Calculations on a copper–carbon defect pair (Cu_{i}–C_{O}) in corundum (aluminum(III) oxide) (charge-state-specific ground-state geometry) with r2SCAN (remark: the supercell may bias an open shell's anisotropy; not checked against measurements) yield a lowest eigenvalue of the elastic dipole tensor in charge state 0 (positive for lattice expansion) of 19.1 eV, a second-largest principal component of the elastic dipole tensor for charge state 0 (positive if the defect expands the lattice) of 23.1 eV and a largest principal value of the elastic dipole tensor in charge state 0 (positive for lattice expansion) of 33.3 eV. Calculations on a scandium–boron defect pair (Sc_{Al}–B_{Al}) in AlN (aluminium nitride) (charge-state-specific ground-state geometry) with r2SCAN (remark: not checked against measurements) yield a lowest eigenvalue of the elastic dipole tensor in charge state 0 (positive for lattice expansion) of -6.9 eV, a second-largest principal component of the elastic dipole tensor for charge state 0 (positive if the defect expands the lattice) of -3.9 eV and a largest principal value of the elastic dipole tensor in charge state 0 (positive for lattice expansion) of -1.4 eV. Calculations on interstitial carbon (C_{i}) in GaAs (gallium monoarsenide) (charge-state-specific ground-state geometry) with DD-r2SCAN (remark: the spin is unsure) yield a lowest eigenvalue of the elastic dipole tensor in charge state 0 (positive for lattice expansion) of -0.3 eV, a second-largest principal component of the elastic dipole tensor for charge state 0 (positive if the defect expands the lattice) of 7.5 eV and a largest principal value of the elastic dipole tensor in charge state 0 (positive for lattice expansion) of 12.9 eV. With DD-r2SCAN, we obtain for a titanium–indium defect pair (Ti_{Hf}–In_{Hf}) in monoclinic hafnium(IV) oxide (No. 14) (charge-state-specific ground-state geometry) (remark: not checked against measurements) a P_min (q = -1, E_F at VBM), lowest principal value of the elastic dipole tensor P_ij (P > 0 for expansion) of -7.2 eV, a middle principal elastic dipole moment at charge -1, Fermi level at VBM (sign convention: positive expands the crystal) of -0.7 eV and a highest principal component of the elastic dipole tensor, P_max (charge state -1, Fermi level at the valence band maximum, positive for expansion of the host) of 1.2 eV.